| compound | symmetry | theory | ionization potential [eV] | measured |
|---|---|---|---|---|
| (010)-oriented lead(II) sulfide surface | Cmcm | r2SCAN+rVV10 | 4.57 | PbS (Fm-3m): ionisation energy 5 eV (photoemission threshold) |